DFT results

InGaZnO4 in a low-density amorphous state at 4.75 g/cm³, O atom (bonded to 1 In and 2 Ga at 1.87 to 2.05 Å), defect-free, quenched sample 6
functional: HSE06 on r2SCAN geometries
remark: such values missed their lab check; a learned potential made the glass
C_Q(¹⁷O): 6.97 MHz